Computed values

We ran HISS on the (001) facet of orthorhombic BeCsF3 [P212121, No. 19] (19.4 Å film) and found that its calculated lowest direct bandgap is 9.301 eV.
We ran DFT-r2SCAN on tetragonal Al5GaAg [P4/mmm, No. 123] and found that its lattice parameter along the a axis is 3.949 angstrom and its length of lattice vector c is 7.828 angstrom.
When the (110) surface of Hf4TiN5 [I4/m] (14.9 Å film) is calculated with DFT-r2SCAN, the surface energy σ is 2.45 J/m2.
We ran r²SCAN+rVV10 on a sheet of SnTeS4 and found that its E_vac − E_VBM is 6.16 eV.
We ran DFT-PBEsol on indium at the zinc position (site 2 of 2) in hexagonal Zn3Pd5Sr4 [P-6m2, No. 187] (1 in 9) and found that its mean density of states in a window of roughly ±0.4 eV centred on EF is 0.402 states/eV per atom.
We ran PET-OMat-S (machine-learned potential) on the neutral aluminum vacancy (site 2 of 2) in orthorhombic ordered Nb3In0.25Al0.75 [Pmmm, No. 47] (32-atom cell, from the pure elements) and found that its energy of formation is 3.60 eV.
We ran revTPSS on trigonal Ba3AsPO2Se6 [P3m1, No. 156] (remark: doubtful: it includes the strain energy of another functional's geometry) and found that its enthalpy of mixing ΔH_mix from the P-3m1 end members Ba3P2O2Se6 and Ba3As2O2Se6 is 1.535 meV/atom.
When Mo substituting for Zr (site 3 of 3) in HfZr3C2N2 [Pmm2] (1 in 12) is calculated with DFT-HSE06, the mean density of states in a window of roughly ±0.4 eV centred on EF is 0.219 states/eV per atom.
When orthorhombic GaZn7Ag4Mg4 [Immm, No. 71] (middle pair) is calculated with HISS, the mean density of states in a window of roughly ±0.4 eV centred on EF is 0.237 states/eV per atom.
We ran DFT (LDA) on Ga substituting for Zn (7-fold site) in La2Zn6Ge3 [P-62m] (1 in 18) and found that its mean density of states in a window of roughly ±0.4 eV centred on EF is 0.232 states/eV per atom.
We ran r²SCAN+rVV10 on the (10-10) facet of trigonal MnBaP2Se8 [P-3, No. 147] (5.3 Å film) (remark: doubtful) and found that its magnetization M is 0.33 μ_B/atom.
We ran r²SCAN+D3(BJ) on the (10-11) facet of rhombohedral Cu6Pt [R-3m, No. 166] (10.4 Å film) and found that its electron work function is 4.38 eV.
When the (010) facet of orthorhombic Hg3SeTe2 [Imm2, No. 44] (13.6 Å film) is calculated with DFT-r2SCAN, the surface energy σ is 0.14 J/m2.
We ran rev-vdW-DF2 on tetragonal Ir4YGe6 [I-42m, No. 121] (remark: doubtful: it includes the strain energy of another functional's geometry) and found that its ΔEf is -0.38 eV per atom.
When the (110) facet of tetragonal ZnMg2N2 [I4/mmm, No. 139] (11.1 Å film) is calculated with DFT-HSE06, the calculated lowest direct bandgap is 1.916 eV.
When the (010) facet of monoclinic Zn2MgRb2Se4 [C2/m, No. 12] (8.0 Å film) is calculated with WC, the EA is 3.12 eV.